Relaxed structures from a DFT study of interstitial B in GaAl3P4 (P-43m)

They can include metastable forms and reference structures, such as a clean host or a free molecule. Learned potentials proposed many of the starting structures, and made any amorphous part.

A periodic cell (Al18BGa6P24, atomic moments summing to 0.4 μB), relaxed in r2SCAN with forces of up to 0.15 eV/Å left:
49
Lattice="-5.4726 -5.4726 5.4726 -5.4726 5.4726 5.4726 -5.4726 0 -10.9453" pbc="T T T"
Al -8.215 -0.029 -8.191
P -6.853 1.38 -6.868
P -9.588 -1.38 -6.816
P -9.572 4.059 -6.808
Al -8.226 -2.742 -5.458
Ga -5.481 0.05 -5.518
Ga -10.942 -0.034 -5.416
Al -8.204 2.696 -5.449
P -9.68 -4.14 -4.185
P -6.834 -1.287 -4.174
P -12.314 -1.396 -4.062
P -9.574 1.35 -4.064
P -4.13 1.345 -4.07
P -12.328 4.072 -4.078
Al -5.403 -2.63 -2.874
Al -10.925 -2.741 -2.72
Al -8.209 -0.018 -2.7
Al -2.766 -0.04 -2.711
Al -10.943 2.721 -2.704
Al -5.469 2.72 -2.677
Al -13.631 -0.037 -2.645
P -7.339 -3.665 -2.076
P -9.574 -1.38 -1.302
P -4.127 -1.416 -1.319
P -6.838 1.343 -1.334
P -12.3 1.376 -1.311
P -9.556 4.101 -1.347
Ga -10.944 -0.005 0.014
Ga -5.48 -0.018 0.041
Al -8.187 2.712 0.029
Al -8.185 -2.759 0.111
P -12.285 -1.418 1.37
P -6.838 -1.356 1.438
P -9.558 1.34 1.393
P -4.099 1.34 1.398
P -6.851 3.993 1.498
Al -13.812 -0.118 2.551
Al -5.48 -2.764 2.781
Al -8.218 -0.013 2.813
Al -5.462 2.653 2.816
P -6.884 -4.143 4.108
P -9.58 -1.391 4.174
P -6.844 1.324 4.182
B -12.129 1.193 4.923
Ga -5.535 5.424 5.435
Al -8.205 -2.765 5.506
Al -8.22 2.684 5.53
Ga -10.856 -0.112 5.736
P -9.499 1.339 6.987

A periodic cell (Al36BGa12P48, atomic moments summing to 0.4 μB), relaxed in r2SCAN:
97
Lattice="5.4726 10.9453 5.4726 5.4726 5.4726 -10.9453 -5.4726 10.9453 -5.4726" pbc="T T T"
P 1.356 17.802 -15.051
Al 2.728 21.877 -13.648
P 1.365 15.06 -12.331
P 4.099 23.259 -12.311
Al 2.727 13.688 -10.964
Ga 0 16.417 -10.942
Al 2.733 19.15 -10.936
Ga 5.473 21.89 -10.941
P 1.271 12.308 -9.668
P 4.108 15.152 -9.684
P 4.12 9.545 -9.607
P -1.364 15.052 -9.567
P 1.376 17.771 -9.563
P 4.112 20.514 -9.572
P 6.841 23.263 -9.572
Al 2.606 10.855 -8.399
Al 5.552 13.821 -8.401
Al 2.738 5.471 -8.202
Al 0.002 8.211 -8.201
Al 5.481 8.216 -8.181
Al -2.737 10.944 -8.203
Al 0.006 13.686 -8.193
Al 2.73 16.39 -8.196
Al 0.013 19.096 -8.156
Al 5.471 19.137 -8.212
Al 2.769 21.867 -8.171
Al 8.205 21.888 -8.208
Al 5.465 24.631 -8.215
P 3.607 12.815 -7.572
P 6.834 20.513 -6.85
P 4.089 23.276 -6.85
P 4.102 6.845 -6.839
P 1.384 9.585 -6.833
P 6.831 9.581 -6.801
P -1.376 12.323 -6.841
P 6.833 15.034 -6.835
P 1.351 15.056 -6.784
P 4.093 17.779 -6.843
P 1.373 20.509 -6.824
B 4.264 12.171 -6.047
Al 2.737 2.742 -5.462
Ga -0.003 5.48 -5.467
Al -2.739 8.215 -5.465
Al 2.76 8.208 -5.456
Ga -0.009 10.957 -5.473
Al -2.741 13.689 -5.469
Al 8.21 13.658 -5.459
Ga -0.028 16.429 -5.455
Ga 5.467 16.425 -5.469
Ga 10.938 16.425 -5.475
Al 2.733 19.139 -5.456
Al 8.204 19.133 -5.492
Ga 5.415 21.874 -5.525
Al 2.734 13.687 -5.39
Ga 5.543 10.861 -5.261
P 1.367 6.851 -4.104
P -1.371 9.583 -4.103
P 1.351 12.299 -4.077
P -1.386 15.058 -4.096
P 4.127 15.07 -4.073
P 9.568 15.055 -4.111
P 1.364 17.784 -4.088
P 6.845 17.788 -4.098
P 4.098 20.516 -4.1
P 4.112 9.491 -4.008
P 6.919 12.31 -4.019
Al 2.733 5.473 -2.739
Al 0.003 8.218 -2.737
Al 2.747 10.929 -2.732
Al -2.741 10.96 -2.749
Al -0.011 13.701 -2.745
Al 5.494 13.676 -2.721
Al 2.739 16.427 -2.72
Al -0.001 19.151 -2.728
P 1.364 4.101 -1.378
P 4.082 6.828 -1.351
P -1.375 6.851 -1.377
P 1.365 9.585 -1.365
P 4.105 12.314 -1.376
P -1.389 12.358 -1.404
P 1.37 15.048 -1.366
P 6.845 15.061 -1.354
P 4.101 17.801 -1.362
P 1.365 20.524 -1.364
Ga 0.004 11.021 -0.072
Ga -0.004 5.477 -0.017
Al 2.74 8.21 -0.009
Ga 5.472 10.946 0.003
Al 2.743 13.679 -0.001
P 1.391 6.821 1.355
P 4.105 9.568 1.369
P 1.375 12.315 1.365
P 6.845 12.313 1.373
P 4.099 15.052 1.367
Al 2.733 10.93 2.729
Al 5.468 13.68 2.728
P 4.094 12.308 4.083

A periodic cell (Al18BGa6P24, charge +1), relaxed in r2SCAN with forces of up to 0.29 eV/Å left:
49
Lattice="-5.4726 -5.4726 5.4726 -5.4726 5.4726 5.4726 -5.4726 0 -10.9453" pbc="T T T"
P -6.859 1.342 -6.867
Al -8.057 -2.592 -5.582
Ga -5.428 0.046 -5.499
Al -8.233 2.714 -5.492
B -9.982 -4.558 -4.552
P -6.76 -1.301 -4.115
P -9.582 1.353 -4.122
P -9.025 -3.536 -3.546
Al -8.201 0.022 -2.752
Al -2.775 -0.031 -2.794
Al -10.953 2.714 -2.772
Al -5.47 2.722 -2.753
Al -11.051 -2.582 -2.585
P -4.107 -1.384 -1.384
P -12.309 1.343 -1.376
P -6.837 1.364 -1.386
P -9.595 4.089 -1.389
P -9.564 -1.293 -1.305
Al -8.184 -2.728 0.012
Ga -5.475 -0.024 -0.031
Al -8.211 2.716 -0.02
Ga -10.929 0.048 0.05
P -9.566 -4.084 1.336
P -12.317 -1.379 1.338
P -4.112 1.333 1.323
P -6.856 4.079 1.34
P -6.822 -1.373 1.366
P -9.555 1.377 1.389
Al -5.478 -2.773 2.717
Al -8.201 -0.027 2.734
Al -2.755 -0.02 2.682
Al -10.923 2.731 2.735
Al -5.503 2.666 2.668
Al -13.536 -0.103 2.87
P -6.898 -4.14 4.023
P -4.114 4 4.007
P -9.568 -1.399 4.089
P -4.114 -1.382 4.08
P -6.843 1.337 4.093
P -12.239 1.355 4.166
Ga -5.664 5.235 5.252
Al -8.213 -2.783 5.444
Al -8.255 2.67 5.44
Ga -10.899 -0.051 5.501
Ga -5.472 -0.013 5.458
P -6.849 -1.386 6.811
P -6.913 4.011 6.817
P -9.577 1.327 6.852
Al -8.221 -0.028 8.199

A periodic cell (Al36BGa12P48, charge +1), relaxed in r2SCAN with forces of up to 0.12 eV/Å left:
97
Lattice="5.4726 10.9453 5.4726 5.4726 5.4726 -10.9453 -5.4726 10.9453 -5.4726" pbc="T T T"
P 1.365 17.793 -15.043
P 1.35 15.053 -12.318
P 4.095 23.266 -12.317
Al 2.897 13.846 -11.038
Al 2.735 19.148 -10.958
Ga 5.472 5.479 -10.939
Ga 0 16.443 -10.942
B 0.959 11.869 -10.006
P 4.099 9.578 -9.6
P -1.376 15.053 -9.593
P 4.196 15.136 -9.577
P 1.369 17.792 -9.575
P 4.098 20.515 -9.597
P 1.924 12.902 -9.009
Al 5.456 19.102 -8.274
Al 5.472 8.211 -8.209
Al 8.204 10.945 -8.202
Al 5.508 13.694 -8.202
Al 2.738 16.437 -8.207
Al 2.702 21.861 -8.243
Al 5.468 24.606 -8.22
Al 2.884 10.857 -8.06
Al -0.102 13.853 -8.039
P 6.832 20.44 -6.929
P 4.044 23.246 -6.902
P 4.095 6.85 -6.85
P 1.345 9.58 -6.843
P 6.837 9.577 -6.841
P -1.382 12.302 -6.843
P 4.176 12.329 -6.768
P 6.856 15.061 -6.834
P 4.1 17.788 -6.845
P 1.349 20.514 -6.849
P 1.368 15.139 -6.748
Ga 5.282 21.664 -5.672
Ga 0.006 5.479 -5.474
Al 2.735 8.211 -5.472
Ga 0.003 10.958 -5.45
Al -2.748 13.684 -5.463
Al 8.219 13.686 -5.466
Ga 5.472 16.418 -5.474
Al 2.675 19.108 -5.487
Al 8.189 19.14 -5.486
Ga 5.52 10.936 -5.424
Al 2.742 13.695 -5.436
Ga -0.034 16.473 -5.405
P 1.372 6.848 -4.107
P -1.373 9.576 -4.107
P 4.103 9.577 -4.109
P 1.375 12.319 -4.094
P 6.852 12.331 -4.094
P -1.382 15.047 -4.094
P 4.112 15.062 -4.089
P 9.584 15.053 -4.097
P 1.349 17.797 -4.059
P 6.845 17.783 -4.103
P 4.025 20.448 -4.114
Al 5.463 19.141 -2.756
Al 2.718 21.883 -2.756
Al -0.007 2.741 -2.734
Al 2.726 5.478 -2.735
Al 0.004 8.21 -2.747
Al 5.458 8.203 -2.737
Al -2.736 10.949 -2.746
Al 2.745 10.943 -2.737
Al 0 13.688 -2.736
Al 5.478 13.684 -2.727
Al 2.735 16.421 -2.723
Al 8.21 16.41 -2.734
Al -0.007 19.175 -2.715
P 1.368 4.103 -1.371
P -1.376 6.828 -1.379
P 4.091 6.844 -1.369
P 1.375 9.571 -1.383
P -1.371 12.316 -1.382
P 4.105 12.318 -1.374
P 1.366 15.052 -1.368
P 6.847 15.05 -1.361
P 4.106 17.795 -1.367
P 1.371 20.536 -1.358
Ga 0.018 5.483 0.002
Al 2.736 8.216 0
Ga 5.468 10.945 -0.002
Ga 0.065 10.998 -0.035
Al 2.755 13.701 -0.009
Al 8.197 13.66 -0.005
Ga -0.005 16.421 -0.008
Al 2.735 19.156 -0.004
P 1.413 12.321 1.347
P 1.375 6.848 1.371
P 4.105 9.578 1.368
P 6.833 12.319 1.372
P 4.114 15.062 1.366
P 1.369 17.787 1.363
Al 2.748 10.947 2.734
Al 2.718 16.407 2.717
P 4.106 12.319 4.105

A periodic cell (Al18BGa6P24, charge -3), relaxed in r2SCAN:
49
Lattice="-5.4726 -5.4726 5.4726 -5.4726 5.4726 5.4726 -5.4726 0 -10.9453" pbc="T T T"
P -6.826 1.404 -6.96
P -9.591 4.122 -6.817
Al -8.46 -2.695 -5.489
Ga -5.506 0.017 -5.547
Al -8.206 2.702 -5.537
Ga -10.794 -5.251 -5.341
B -9.848 -3.724 -4.363
P -6.91 -1.32 -4.214
P -9.62 1.384 -4.156
P -8.531 -3.808 -2.993
Al -10.967 -2.692 -2.968
Al -5.789 -2.898 -2.803
Al -8.259 0.003 -2.792
Al -2.761 -0.048 -2.781
Al -5.414 2.646 -2.81
Al -11.008 2.714 -2.757
Al -13.684 0.04 -2.665
P -4.206 -1.442 -1.477
P -9.707 -1.285 -1.446
P -6.854 1.352 -1.416
P -12.382 1.437 -1.31
P -9.594 3.985 -1.336
Al -8.334 -2.97 -0.486
Ga -5.511 -0.068 -0.045
Ga -10.984 0.048 -0.017
Al -8.232 2.654 0.028
P -9.526 -4.147 1.245
P -6.976 -1.462 1.193
P -12.254 -1.48 1.321
P -4.128 1.361 1.299
P -9.638 1.344 1.405
P -6.82 4.014 1.401
Al -5.579 -2.705 2.655
Al -8.226 -0.067 2.663
Al -2.739 0.017 2.654
Al -5.446 2.701 2.768
Al -13.312 -0.347 3.076
P -4.188 -1.283 3.959
P -6.845 -4.16 4.054
P -9.535 -1.454 4.07
P -6.893 1.349 4.055
P -11.991 1.1 4.372
Al -8.177 -2.78 5.421
Ga -5.523 -0.001 5.426
Al -8.236 2.768 5.421
Ga -10.691 -0.15 5.696
P -6.967 -1.278 6.794
P -6.828 4.127 6.776
P -9.497 1.432 6.936

A periodic cell (Al36BGa12P48, charge -3), relaxed in r2SCAN:
97
Lattice="5.4726 10.9453 5.4726 5.4726 5.4726 -10.9453 -5.4726 10.9453 -5.4726" pbc="T T T"
P 1.23 17.681 -14.958
Al 2.716 16.395 -13.686
Al 0.053 13.646 -13.611
P 1.416 15.027 -12.262
Al 2.762 13.642 -10.915
Ga 0.016 16.419 -10.933
Al 2.774 19.18 -10.939
Al 3.535 7.426 -10.477
B 4.979 5.914 -9.922
P 4.173 9.54 -9.55
P 1.373 12.259 -9.593
P -1.353 15.026 -9.59
P 4.125 15.045 -9.596
P 1.405 17.794 -9.574
P 4.146 20.525 -9.578
Al 2.756 21.942 -8.278
Al 2.762 10.892 -8.235
Al 0.014 13.64 -8.234
Al 5.482 13.673 -8.218
Al 2.776 16.417 -8.213
Al 0.022 19.168 -8.224
Al 5.58 19.205 -8.198
Al 8.163 21.834 -8.198
Al 2.718 5.486 -8.077
Al 5.52 8.222 -8.122
P -1.387 12.299 -6.867
P 4.115 12.294 -6.864
P 1.382 15.024 -6.88
P 6.811 15.068 -6.881
P 4.146 17.808 -6.881
P 1.408 20.541 -6.893
P 4.105 6.886 -6.755
P 1.378 9.562 -6.847
P 6.876 9.622 -6.787
P 6.975 20.429 -6.788
P 4.116 23.238 -6.848
Al 8.558 14.037 -5.644
Ga 5.547 21.81 -5.605
Ga -0.008 10.936 -5.491
Al -2.865 13.548 -5.475
Al 2.76 13.674 -5.498
Ga -0.024 16.361 -5.511
Ga 5.492 16.426 -5.49
Al 2.758 19.144 -5.52
Al 2.757 24.621 -5.518
Al 2.76 8.251 -5.42
Ga 5.574 11.058 -5.431
P 7.006 12.484 -4.185
P -1.441 14.984 -4.155
P 1.362 17.752 -4.187
P 4.156 20.516 -4.185
P 1.369 6.849 -4.111
P -1.377 9.565 -4.119
P 4.153 9.643 -4.1
P 1.372 12.319 -4.126
P 4.121 15.043 -4.125
P 6.887 17.735 -4.091
P 9.686 15.17 -3.801
Al 2.737 5.447 -2.762
Al -0.014 13.691 -2.769
Al 5.543 13.691 -2.778
Al 2.741 16.423 -2.786
Al 0.03 19.156 -2.793
Al 5.515 19.155 -2.81
Al 2.793 21.86 -2.824
Al -0.016 8.189 -2.746
Al 2.747 10.961 -2.74
Al -2.718 16.41 -2.739
P 1.45 20.509 -1.519
P 1.369 4.077 -1.4
P -1.376 6.817 -1.381
P 4.107 6.825 -1.417
P 1.357 9.575 -1.405
P -1.393 12.324 -1.415
P 4.125 12.346 -1.415
P 1.373 15.06 -1.413
P -1.323 17.783 -1.428
P 4.097 17.837 -1.447
P 6.804 15.057 -1.316
Ga 5.487 10.95 -0.059
Ga 5.433 16.481 -0.059
Al 2.717 19.184 -0.059
Ga 0.003 5.44 -0.009
Al 2.743 8.2 -0.05
Ga -0.02 10.966 -0.05
Al 2.741 13.687 -0.027
Ga 0.011 16.432 -0.022
P 1.388 6.836 1.345
P 4.124 9.558 1.28
P 1.344 12.296 1.29
P 6.881 12.308 1.314
P 4.099 15.129 1.282
P 1.396 17.807 1.347
Al 5.501 13.754 2.583
Al 2.738 10.897 2.667
P 3.827 12.663 3.644
Ga 4.823 10.574 4.574

A periodic cell (Al36BGa12P48, charge -3), relaxed in r2SCAN:
97
Lattice="5.4726 10.9453 5.4726 5.4726 5.4726 -10.9453 -5.4726 10.9453 -5.4726" pbc="T T T"
Al -0.021 13.712 -13.667
Al 2.725 10.955 -13.625
P 1.352 15.153 -12.398
P 4.034 12.367 -12.251
P 4.085 23.268 -12.308
Ga -0.02 16.427 -10.952
Ga 5.468 5.495 -10.942
Ga 5.422 10.964 -10.93
Al 2.533 13.728 -10.902
Ga 5.464 16.458 -10.936
Al 2.802 19.109 -10.931
Ga 5.473 21.892 -10.94
Ga 0.192 11.222 -10.715
B 1.133 12.749 -9.759
P 4.153 9.481 -9.578
P 6.779 12.318 -9.552
P 4.082 15.099 -9.63
P -1.489 15.167 -9.592
P 1.367 17.798 -9.573
P 6.848 17.815 -9.558
P 6.831 23.266 -9.559
P 4.128 20.517 -9.543
P 2.444 12.674 -8.4
Al -0.013 13.754 -8.386
Al 5.525 8.18 -8.193
Al -2.703 10.957 -8.202
Al 8.179 10.95 -8.199
Al 5.17 13.508 -8.232
Al 2.719 16.412 -8.205
Al 8.148 16.382 -8.184
Al 0.007 19.111 -8.137
Al 5.511 19.181 -8.143
Al 2.839 21.9 -8.092
Al 3.118 10.647 -7.831
P -1.332 12.367 -6.891
P 6.732 14.967 -6.907
P 1.262 15.143 -6.853
P 9.544 17.774 -6.852
P 4.086 6.863 -6.845
P 1.367 9.481 -6.785
P 6.919 9.518 -6.796
P 4.094 17.799 -6.836
P 1.39 20.516 -6.806
P 6.828 20.577 -6.764
P 4.161 23.283 -6.77
P 4.464 12.052 -6.514
Al 2.64 13.454 -5.903
Al 2.728 2.766 -5.486
Ga -0.015 5.495 -5.465
Ga 0.002 10.958 -5.514
Al -2.708 13.706 -5.517
Al 8.162 13.701 -5.492
Ga 5.429 16.354 -5.485
Ga -0.018 16.479 -5.454
Al 8.182 19.144 -5.472
Al 2.735 8.177 -5.404
Al 2.783 19.179 -5.419
Ga 5.747 10.809 -5.187
P 1.392 12.32 -4.182
P 3.996 14.943 -4.236
P 1.3 6.881 -4.052
P -1.384 9.581 -4.13
P -4.069 12.35 -4.146
P -1.38 15.078 -4.104
P 9.553 15.065 -4.124
P 1.373 17.818 -4.077
P 6.809 17.758 -4.123
P 4.157 20.572 -4.094
P 4.133 9.521 -4.016
P 6.985 12.344 -3.941
Al -2.727 10.985 -2.787
Al 2.726 10.957 -2.762
Al 0.025 13.688 -2.798
Al 5.419 13.71 -2.787
Al 2.753 16.367 -2.798
Al 2.663 5.521 -2.712
Al -0.069 8.235 -2.687
Al 8.189 16.427 -2.738
Al 5.463 19.142 -2.746
Al -0.007 19.167 -2.721
P 1.331 4.111 -1.365
P 1.351 9.611 -1.37
P -1.329 12.331 -1.421
P 4.093 12.323 -1.379
P 1.37 15.048 -1.383
P 6.796 15.062 -1.385
P 4.077 17.769 -1.394
P 1.363 20.542 -1.366
P 4.039 6.866 -1.322
Al 2.669 8.227 0.026
Ga 5.466 10.95 0.006
Al 2.735 13.689 0.008
Al 2.72 19.143 -0.007
P 4.079 9.581 1.38
P 6.841 12.323 1.373
P 4.087 15.07 1.38
Al 5.452 13.678 2.735

A periodic cell (Al18BGa6P24, charge -2, atomic moments summing to 0.4 μB), relaxed in r2SCAN with forces of up to 0.36 eV/Å left:
49
Lattice="-5.4726 -5.4726 5.4726 -5.4726 5.4726 5.4726 -5.4726 0 -10.9453" pbc="T T T"
P -6.824 1.385 -6.944
Ga -10.885 -5.341 -5.457
Al -8.448 -2.706 -5.522
Ga -5.527 -0.006 -5.515
Al -8.21 2.704 -5.529
B -9.917 -3.803 -4.545
P -6.909 -1.383 -4.176
P -4.099 1.332 -4.185
P -9.6 1.361 -4.144
P -8.716 -3.826 -3.131
Al -10.921 -2.757 -2.929
Al -5.607 -2.805 -2.761
Al -8.251 -0.031 -2.77
Al -2.765 -0.042 -2.8
Al -11 2.698 -2.76
Al -5.447 2.673 -2.78
Al -13.662 0.002 -2.699
P -4.151 -1.408 -1.429
P -9.666 -1.345 -1.403
P -6.859 1.34 -1.406
P -12.374 1.405 -1.327
P -9.626 3.967 -1.302
Al -8.249 -2.816 -0.178
Ga -10.975 0.031 -0.001
Ga -5.487 -0.032 -0.039
Al -8.222 2.653 0.03
P -12.288 -1.453 1.345
P -6.904 -1.408 1.279
P -4.109 1.378 1.289
P -9.606 1.337 1.408
P -6.827 4.045 1.366
Al -2.726 0.027 2.637
Al -5.52 -2.729 2.685
Al -8.219 -0.045 2.71
Al -5.451 2.712 2.731
Al -13.437 -0.327 3.058
P -6.878 -4.15 4.008
P -4.15 -1.272 3.95
P -9.558 -1.424 4.079
P -6.866 1.361 4.063
P -4.112 4.097 4.092
P -12.119 1.21 4.278
Al -8.173 -2.765 5.409
Ga -5.496 -0.007 5.419
Al -8.215 2.746 5.442
Ga -10.778 -0.075 5.606
P -6.893 -1.33 6.793
P -6.826 4.106 6.782
P -9.503 1.394 6.904

A periodic cell (Al36BGa12P48, charge -2, atomic moments summing to 0.3 μB), relaxed in r2SCAN with forces of up to 0.11 eV/Å left:
97
Lattice="5.4726 10.9453 5.4726 5.4726 5.4726 -10.9453 -5.4726 10.9453 -5.4726" pbc="T T T"
P 1.232 17.699 -14.927
Al 2.723 16.402 -13.676
Al 0.05 13.668 -13.625
P 1.408 15.042 -12.265
Al 2.763 13.658 -10.922
Ga 0.013 16.428 -10.932
Al 2.774 19.188 -10.945
Al 3.508 7.459 -10.489
B 4.972 5.948 -9.907
P 4.176 9.552 -9.554
P 1.378 12.277 -9.596
P -1.358 15.037 -9.587
P 4.126 15.048 -9.584
P 1.406 17.804 -9.581
P 4.14 20.547 -9.589
Al 0.047 8.232 -8.279
Al 2.765 21.938 -8.258
Al 2.765 10.912 -8.241
Al 0.011 13.649 -8.236
Al 5.511 13.694 -8.215
Al 2.767 16.424 -8.217
Al 0.017 19.17 -8.233
Al 5.556 19.224 -8.199
Al 8.163 21.856 -8.197
Al 2.715 5.486 -8.09
Al 5.513 8.246 -8.109
P 1.384 9.583 -6.85
P -1.398 12.316 -6.867
P 4.122 12.322 -6.87
P 1.377 15.031 -6.881
P 6.885 15.087 -6.879
P 4.141 17.807 -6.883
P 1.4 20.541 -6.897
P 4.13 23.248 -6.853
P 4.101 6.886 -6.762
P 6.883 9.646 -6.785
P 6.976 20.433 -6.804
Ga 5.565 21.82 -5.601
Ga -0.011 10.95 -5.5
Al -2.869 13.563 -5.466
Al 2.754 13.682 -5.5
Al 8.421 13.897 -5.504
Ga -0.034 16.366 -5.524
Ga 5.513 16.439 -5.505
Al 2.76 19.154 -5.524
Al 2.766 24.634 -5.527
Al 2.751 8.256 -5.43
Ga 5.544 11.051 -5.444
P -1.446 15.005 -4.152
P 1.363 17.748 -4.206
P 4.161 20.526 -4.194
P 1.366 6.855 -4.118
P -1.38 9.581 -4.126
P 4.144 9.646 -4.103
P 1.368 12.327 -4.133
P 6.957 12.458 -4.144
P 4.121 15.065 -4.146
P 6.884 17.746 -4.09
P 9.672 15.171 -3.86
Al 2.727 5.455 -2.764
Al -0.017 8.202 -2.757
Al -0.015 13.7 -2.781
Al 5.51 13.721 -2.765
Al 2.743 16.434 -2.793
Al 0.022 19.139 -2.837
Al 2.803 21.885 -2.847
Al 2.738 10.969 -2.747
Al -2.718 16.44 -2.739
P 1.465 20.476 -1.572
P 4.094 17.853 -1.455
P 1.36 4.081 -1.4
P -1.372 6.834 -1.385
P 4.099 6.835 -1.424
P 1.351 9.586 -1.41
P -1.389 12.339 -1.421
P 4.118 12.35 -1.416
P 1.366 15.075 -1.427
P -1.331 17.83 -1.408
P 6.801 15.065 -1.321
Al 2.737 8.211 -0.06
Ga -0.043 10.96 -0.062
Ga 5.493 10.964 -0.067
Ga 5.431 16.497 -0.064
Ga 0.001 5.456 -0.014
Al 2.731 13.703 -0.045
Ga 0.016 16.45 -0.029
Al 2.723 19.184 -0.047
P 1.39 6.85 1.337
P 4.121 9.572 1.271
P 1.303 12.329 1.263
P 6.883 12.325 1.299
P 4.081 15.146 1.269
P 1.389 17.818 1.347
Al 5.507 13.788 2.548
Al 2.693 10.94 2.577
P 3.888 12.597 3.627
Ga 5.076 10.783 4.578

A periodic cell (Al36BGa12P48, charge -2, atomic moments summing to 0.4 μB), relaxed in r2SCAN with forces of up to 0.22 eV/Å left:
97
Lattice="5.4726 10.9453 5.4726 5.4726 5.4726 -10.9453 -5.4726 10.9453 -5.4726" pbc="T T T"
Al -0.018 13.708 -13.675
Al 2.734 21.882 -13.676
Al 2.724 10.955 -13.647
P 1.355 15.169 -12.425
P 4.044 12.355 -12.274
P 4.1 23.263 -12.313
Al -2.726 13.69 -10.96
Al 2.529 13.718 -10.966
Ga -0.003 16.426 -10.964
Ga 5.427 10.973 -10.927
Ga 0.057 11.114 -10.877
Ga 5.455 16.423 -10.923
Al 2.771 19.122 -10.938
Ga 5.474 21.891 -10.937
B 1.046 12.643 -10.003
P 4.125 9.519 -9.564
P 6.825 12.31 -9.558
P 4.069 15.034 -9.618
P -1.4 15.093 -9.59
P 1.374 17.784 -9.57
P 6.845 17.798 -9.568
P 4.112 20.515 -9.564
P 6.831 23.268 -9.563
P 2.227 12.655 -8.583
Al 0.045 13.667 -8.344
Al 2.729 5.484 -8.205
Al 5.513 8.191 -8.208
Al -2.715 10.942 -8.218
Al 5.376 13.625 -8.212
Al 2.732 16.388 -8.207
Al 8.189 16.409 -8.202
Al 0.01 19.124 -8.169
Al 5.494 19.167 -8.18
Al 2.765 21.887 -8.173
Al 2.98 10.681 -7.867
P -1.332 12.333 -6.899
P 6.8 15.029 -6.867
P 4.094 17.79 -6.85
P 9.559 17.796 -6.851
P 4.081 23.271 -6.867
P 4.097 6.863 -6.845
P 1.341 9.459 -6.757
P 6.884 9.547 -6.816
P 1.316 15.078 -6.839
P 1.38 20.511 -6.82
P 6.821 20.553 -6.81
P 4.32 12.196 -6.641
Al 2.726 13.62 -5.585
Ga -0.012 5.485 -5.457
Al -2.75 8.213 -5.464
Ga 0 10.955 -5.495
Al -2.702 13.704 -5.529
Al 8.2 13.698 -5.485
Ga 5.455 16.407 -5.481
Ga 0.017 16.451 -5.455
Al 8.184 19.16 -5.476
Al 2.74 8.162 -5.402
Al 2.764 19.159 -5.441
Ga 5.636 10.895 -5.317
P -4.073 12.36 -4.16
P 4.133 9.549 -4.059
P -1.372 9.583 -4.111
P 1.387 12.305 -4.128
P 4.071 15.021 -4.139
P -1.365 15.06 -4.109
P 9.563 15.073 -4.12
P 1.373 17.814 -4.076
P 6.827 17.78 -4.109
P 4.13 20.542 -4.113
P 1.336 6.842 -4.049
P 6.918 12.35 -4.019
Al -2.723 11.007 -2.795
Al 0.016 13.683 -2.764
Al 2.718 5.477 -2.722
Al -0.041 8.217 -2.697
Al 2.739 10.937 -2.736
Al 5.457 13.699 -2.735
Al 2.738 16.407 -2.749
Al 5.449 19.14 -2.746
Al -0.002 19.17 -2.722
P 1.342 4.12 -1.364
P 1.362 9.589 -1.361
P -1.34 12.327 -1.395
P 4.095 12.321 -1.365
P 1.369 15.05 -1.375
P 6.826 15.067 -1.363
P 4.083 17.783 -1.367
P 1.369 20.539 -1.367
P 4.081 6.845 -1.343
Ga 0 0.024 -0.005
Al 2.711 8.21 0.011
Ga 5.475 10.947 0.005
Al 2.731 13.688 0.011
P 4.094 9.579 1.372
P 6.847 12.324 1.366
P 4.088 15.06 1.38
Al 5.468 13.685 2.733

A periodic cell (Al18BGa6P24, charge -1, atomic moments summing to 0.8 μB), relaxed in r2SCAN with forces of up to 0.25 eV/Å left:
49
Lattice="-5.4726 -5.4726 5.4726 -5.4726 5.4726 5.4726 -5.4726 0 -10.9453" pbc="T T T"
P -6.838 1.363 -6.91
Al -8.324 -2.779 -5.495
Ga -5.489 0.006 -5.516
Al -8.22 2.708 -5.512
B -10.046 -3.917 -4.603
P -6.853 -1.362 -4.18
P -9.592 1.349 -4.132
P -8.77 -3.738 -3.303
Al -10.944 -2.784 -2.864
Al -5.537 -2.764 -2.751
Al -8.225 -0.031 -2.769
Al -2.795 -0.045 -2.814
Al -10.972 2.711 -2.765
Al -5.451 2.685 -2.766
Al -13.667 -0.017 -2.714
P -9.636 -1.357 -1.393
P -4.13 -1.4 -1.4
P -6.85 1.342 -1.4
P -12.334 1.365 -1.348
P -9.59 4.023 -1.349
Al -8.219 -2.754 -0.073
Ga -10.931 0.016 0.002
Ga -5.479 -0.019 -0.028
Al -8.214 2.677 0.007
P -9.578 -4.116 1.295
P -12.277 -1.439 1.333
P -6.861 -1.384 1.328
P -4.102 1.354 1.326
P -9.585 1.356 1.402
P -6.839 4.056 1.363
Al -5.51 -2.748 2.715
Al -8.214 -0.031 2.727
Al -2.735 -0.015 2.686
Al -5.464 2.703 2.722
Al -13.452 -0.23 2.953
P -6.94 -4.141 3.976
P -4.131 -1.353 4.044
P -9.574 -1.403 4.092
P -6.86 1.359 4.081
P -4.119 4.082 4.081
P -12.175 1.286 4.243
Ga -5.53 -5.41 5.376
Al -8.197 -2.766 5.425
Ga -5.492 -0.014 5.436
Al -8.219 2.726 5.46
Ga -10.844 -0.045 5.57
P -6.872 -1.36 6.804
P -6.841 4.093 6.795
P -9.534 1.367 6.893
